compound	space group	system	measured	functional	remark	mean electron effective mass [electron masses]
La2STeH2	P-3m1	+3% uniaxial strain along [1-100], other dimensions held	-	PBEsol+D3(BJ)	-	0.36
O2Sc	C2/m	+1.2% (001) biaxial strain	-	r2SCAN+D3(BJ)	-	1.61
Ga2In4SSe5	P3m1	-	-	r2SCAN+D3(BJ)	-	0.14
CCl3F3Ge	C2/m	-	-	SOGGA11	doubtful	2.15
O2Si	P6_322	-	O2Si (amorphous): electron mass = 0.5 m_e (film, tunnelling effective mass, thermally grown thin oxide, Fowler-Nordheim tunnelling)	PBEsol	-	0.57
C2H7N3O2	P-1	at 2 GPa	-	rVV10	-	3.01
IN3Pb	P2_1/m	-	-	PBEsol	doubtful	0.92
AsBiCuK4Li	Cm	-	-	PBEsol	-	0.18
W3MoO12	Pmmm	-	-	r2SCAN+rVV10	doubtful	0.24
GeLiNaO6Te	R3	(0001) in-plane biaxial strain of +2%, no out-of-plane cell relaxation	-	PBEsol	-	0.47
Ca2F7K3	I4/mmm	-	-	TM	-	0.58
BrCl2Cs	P6_3/mmc	(0001) in-plane biaxial strain of +3%, no out-of-plane cell relaxation	-	r2SCAN	-	2.09
FeSi2	Cmce	+3% biaxial strain in the (100) plane, other dimensions held	-	HSE06	doubtful: two programs disagree under PBEsol	2.94
C4H7N3Se2	P21/c	-	-	rVV10	doubtful: the cells may differ in a second way, such as a distortion that only some of them made, so their differences needn't come from the stated change	0.50
HfZrSeO5	Pm	-1.5% uniaxial strain along [010]	-	MVS	doubtful: the differences between the cells may be largely numerical noise or rounding	0.58
Pb2S4SnZn	Pm	at 8 GPa	-	MS0	-	0.39
MgSn3O4	P4mm	at 2 GPa	-	rev-vdW-DF2	-	0.40
In4S4Sn	Pa-3	-	-	LDA	-	0.15
HfTi3O8	C2/m	-	-	AM05	doubtful	0.90
Al3Ga5S3Se5	P3m1	at 3 GPa	-	GLLB-SC	doubtful	0.59
Li2Al2SeS3	Amm2	P1 order with 50% unlike pairs	-	r2SCAN	-	0.32
Al2O5Zr	Cmcm	-	-	PBEsol	-	1.46
N2O	Pnma	at 2 GPa	-	LDA	doubtful	4.63
Mg4Be3S6Se	R3m	-	-	r2SCAN	-	0.42
C5H3BrN2Te2	P1	at 4 GPa	-	r2SCAN+D3(BJ)	doubtful	0.29
BaO8Se2Tl2	R-3m	-	-	PBEsol	-	0.56
AgCNO	P2_1/m	at 1.5 GPa	-	PBEsol+D3(BJ)	-	1.67
C14H22CuN4	P-1	at 1 GPa	-	rVV10	doubtful: the cell isn't fully relaxed	4.17
Pb3S3SeSn	R3m	-	-	rSCAN	doubtful	0.14
Hg4PbTe5	I-4m2	-	-	AM05	-	0.11
MgS	P3m1	-	-	r2SCAN	-	0.28
CO2	Pnma	-	-	rVV10	-	0.76